Calculated properties

Compound, Symmetry, Method, Compression modulus [GPa]
strontium iron oxide SrFeO4, I4_1/a, DFT-r2SCAN, 77
calcium magnesium selenide Ca3MgSe4, P4/mmm, r2SCAN+rVV10, 56